| compound | space group | case | method | tensile surface stress averaged over directions [N/m] |
|---|---|---|---|---|
| orthorhombic Bi3InS6 | No. 36 | (130) surface, S termination above BiS | r2SCAN+rVV10 | 0.1 |
| monoclinic CoAl2Si2 | No. 12 | (001) surface, Si termination above Al | DFT (r2SCAN) | 3.7 |
| tetragonal Sc2IrPt | No. 123 | (100) surface, half a layer of IrPt termination above 2 Sc | DFT (r2SCAN) | 2.2 |
| La6SbP2Se3 | C2/m | (001) surface, ending in half a plane of Sb over La | r2SCAN+rVV10 | 1.0 |